Simulation summary

1. Al5Cu (space group P-3m1): MACE-MPA-0 (machine-learned potential) (remark: without LO-TO splitting) highest zone-center phonon frequency 267 cm⁻¹
2. RuCaO2S (space group P4/mmm): MACE-MPA-0 (machine-learned potential) (remark: without LO-TO splitting) highest zone-center phonon frequency 634 cm⁻¹
3. NiAs-type NiTe (space group P63/mmc), biaxial ε∥ = +0.5%, (0001) plane: r2SCAN (remark: without LO-TO splitting) highest zone-center phonon frequency 196 cm⁻¹
4. hcp Mg, biaxial ε∥ = +3%, (10-10) plane: r2SCAN (remark: without LO-TO splitting) highest zone-center phonon frequency 242 cm⁻¹ [observed: unstrained Mg (hcp, P63/mmc): highest zone-centre phonon 7.23 THz (290 K, Γ3+ mode, from force-constant fit to measured phonon data)]